r²SCAN ΔSCF on r²SCAN+rVV10 geometries gives a surface Ga atom (bonded to 3 O, and to Cl of the adsorbate; level with the adsorbate-free surface's top heavy atom) beside intact adsorbed MoO2Cl2 on bare (010) β-Ga2O3 (surface coverage 0.73 nm⁻²) (remark: its lab check passed, but had no case like this; the surface is metastable, as it has a lower form; at best metastable, as a reacted form is lower) a Ga 2p3/2 binding energy shift relative to the substrate peak of 0.06 eV, an initial-state component of the Ga 2p3/2 binding energy shift with respect to the substrate line of 0.17 eV and a ΔBE_final(Ga 2p3/2) vs. substrate peak of -0.11 eV.

HISS predicts that Cr(Ge) in rutile GeO2 in P42/mnm, #136 (net magnetization 2 μB (q = 0), 3 μB (q = -1)) (remark: such values missed their lab check) has a reorganisation energy λ for q = 0, starting at the q = -1 equilibrium geometry of 0.95 eV, a SHR in charge state 0, from the geometry of charge state -1 of 12, an effective phonon energy ħΩ in charge state 0, along the 0/-1 configuration coordinate of 78 meV, a reorganisation energy λ for q = -1, starting at the q = 0 equilibrium geometry of 0.97 eV, a SHR in charge state -1, from the geometry of charge state 0 of 12 and an effective phonon energy ħΩ in charge state -1, along the 0/-1 configuration coordinate of 78 meV.

r²SCAN + Landauer transport predicts that P solute at the Σ9 (114)[1-10] STGB in fcc Ir (substitutional at Ir site, 3.19 solute atoms/nm²) (remark: this method missed its lab check on pure metals' clean boundaries; a lower structure may exist; may not be converged) has an additional specific resistance due to the solute of 0.182 fΩ m², a resistance–area product (RA) of 0.732 fΩ m², a 1 − T̄ (T̄ = mean electron transmission probability) of 60.0 % and a G/A (Landauer) of 0.8200 ×10¹⁵ S/m².

rev-vdW-DF2 gives the reaction SiF2N(CH3)2* → N(CH3)2* + SiF2* on Si-terminated Mo5Si3(110) (remark: this method missed its lab check) an ETS − EIS, with the adsorbed reactant as initial state of 0.76 eV.

r²SCAN on r²SCAN+rVV10 geometries predicts that a C atom (in C14H18Ru; bonded to 3 C) of reacted Ru(EtCp)2 (rearranged) on bare Ru(0001) (coverage 0.99 per nm²) (remark: other products may be lower) has a ground-state QTAIM charge of C of -0.12 e, a final-state Bader charge of C, including the core-hole charge of -1.19 e and an adsorbate Bader electron gain in the core-hole state (overstates charge transfer) of 0.88.

r²SCAN predicts that an O atom (bonded to 2 Ga and 1 Zn; 2.77 Å from the defect) at an O vacancy (charge 0; the missing O was bonded to 1 Ga and 3 Zn; nearest metals Zn at 1.4 Å, Ga at 1.7 Å, Zn at 2.5 Å, Zn at 2.7 Å and Zn at 2.8 Å) in amorphous Ga-Zn oxide (Ga:Zn = 1:2) (remark: not checked against measurements; a learned potential made the glass; with the core hole its sign may differ) has an initial-state O 1s core-level shift (CLS) from the mean O binding energy in the defect-free film of 0.01 eV and a defect-induced initial-state shift in the O 1s binding energy of the same atom of 0.00 eV.

transition-state theory on RPBE//r²SCAN+rVV10 gives the etch step (*N)2(*NH)SiBr + HF(g) → (*N)2(*NH)SiF + HBr(g) (HF replacing Br) on β-Si3N4(0001) surface with 6.0 NH2 groups and 6.0 NH groups per nm² (cell area 1.50 nm²) (remark: r2SCAN+rVV10 missed its lab check on barriers) a decadic logarithm of the barrier-crossing rate constant in s⁻¹ from the adsorbed state at 25 °C of -9.4, a decadic logarithm of the barrier-crossing rate constant in s⁻¹ from the adsorbed state at 250 °C of 0.5 and a decadic logarithm of the barrier-crossing rate constant in s⁻¹ from the adsorbed state at 600 °C of 5.7.

r²SCAN gives an In atom (bonded to 5 O; 3.24 Å from the defect) at an O vacancy holding two H (charge +2; as one H on metal and a hydroxyl; the missing O was bonded to 2 In and 1 Zn; nearest metals Zn at 1.9 Å, In at 2.3 Å, In at 2.5 Å, Zn at 2.7 Å and In at 3.4 Å) in amorphous In-Zn mixed oxide with a molar In-to-Zn ratio of 5:1 (remark: such values missed their lab check, which had only other elements; a learned potential made the glass) a ¹¹⁵In NMR quadrupolar coupling parameter C_Q of -172 MHz and a quadrupolar asymmetry parameter ηQ of 0.35.

PBEsol on r²SCAN+rVV10 geometries gives a shorted capacitor of polar (Pca21) HfO2 (001) between Ti-ended TiN(111) electrodes (8 cation planes thick, rock-salt TiN strained to fit the film, abrupt single-domain model, polarization counted from cubic fluorite, with 1/2 F added for each outermost cation at its top interface) (remark: not checked against measurements) a ferroelectric modulation of the two-interface mean electron barrier (P↑ minus P↓) of -0.33 eV and an energy difference between polarization states (up minus down) of -0.20 J m-2.

HSE06-D3(BJ)//r²SCAN+rVV10 gives the reaction Al* + F* + HCOOH(g) → Al(HCOO)* + HF(g) at a top Al atom (originally bonded to 6 F) on sixfold-coordinated site on the α-AlF3 (01-12) surface (1.92 nm² supercell) (remark: not checked against measurements) a ΔE_uptake of the ligand of -1.06 eV.

HSE06 gives a Ge vacancy near the interface of SiO2 on relaxed Si0.25Ge0.75(001) (3.3 Å into the Si0.25Ge0.75 from interface 2, at a site bonded to 3 Ge + 1 Si) (remark: one site in one model; the defect moves or rebonds away from this site; its rebonding leaves an atom further out short of a bond) a net spin magnetic moment in charge state -4 of 0.00 μ_B and a min. Si-Ge distance across vacancy (charge state -4) of 2.42 Å.

ωB97X-D3(BJ) gives the reactant complex of the gas-phase abstraction Rh(MeCp)(chd) + O → Rh(cyclo[C(CH2)CHCHCHCH])(chd) + OH (triplet; chd: 1,3-cyclohexadiene) an entropy relative to the separated reactants at 298 K and 1 bar of -115.6 J/(mol K), a bond length d_Rh–O of the additional bond between the two reacting species of 1.77 Å, an order of the additional rhodium-oxygen bond between the two reacting species from Mayer analysis of 1.36, a Σq_Hirshfeld (atoms of reactant 1) of 0.32 e and a sum of atomic spin populations over the first reactant of 1.04.

r²SCAN gives a-InGaZnO4 (cooled at 3 K/ps) with interstitial H (averaged across samples, EF at the CBM, relative to half the H2 energy) (remark: a learned potential made the glass; the activation energy is too high, to judge by measurements) a combined formation (lowest) and long-range migration energy, E_f + Eb, in the +1 charge state of 0.09 eV.

HSE06 predicts that the Ca(Al)-S(N) complex in wurtzite AlN (ground-state configuration in each charge state) (remark: the pair may not be bound; not checked against measurements) has a CTL (+2/+1) referenced to the valence band edge, cell volume changed hydrostatically by -1.5% of 0.189 eV, a CTL (+2/+1) referenced to the valence band edge, cell volume changed hydrostatically by +1.5% of 0.211 eV, an ε(+2/+1) − E_VBM at -2% biaxial (001) strain of 0.400 eV, an ε(+2/+1) − E_VBM at +2% biaxial (001) strain of 0.021 eV, a (+2/+1) charge transition level above the VBM at -1% strain under uniaxial stress along [100], most favorable defect orientation of 0.236 eV and a (+2/+1) charge transition level above the VBM at +1% strain under uniaxial stress along [100], most favorable defect orientation of 0.162 eV.

ωB97M-V//ωB97X-D3(BJ) predicts that the gas-phase ligand exchange Cu(acac)2 + Al(CH3)3 → Cu(acac)(CH3) + Al(acac)(CH3)2 (acac: acetylacetonate) (remark: not checked against measurements) has an activation enthalpy at 298 K relative to the separated reactants on the doublet surface of -10.8 kJ mol⁻¹.

r²SCAN predicts that F-43m GaAs containing 6.9×10²⁰ cm⁻³ of Pb_Ga defects (3.12% of Ga sites) (without spin-orbit coupling, periodic arrangement of neutral dopant atoms, undoped bulk r2SCAN cell dimensions) (remark: not checked against measurements; its carriers are neither clearly free nor bound) has a VBM energy of the doped crystal relative to the pristine VBM, after alignment at the host cores of -0.005 eV, a remaining spectral weight at the top of the valence band of 98 %, a Pb character at the top of the valence band of 1.2 % and a VB edge exchange splitting (minority spin minus majority spin) of 0.004 eV.